compound	system	functional	remark	core-level O 1s binding-energy shift (relative to its element's mean in the defect-free film) [eV]
a-InGaZnO4 (low density, 5.24 g/cc)	O atom (neighbours Ga at 1.85 Å (which has 4 O), In at 2.07 Å (5 O), Zn at 2.07 Å (5 O)), defect-free quenched configuration #2	r2SCAN ΔSCF	not checked against measurements; a learned potential made the glass	-0.31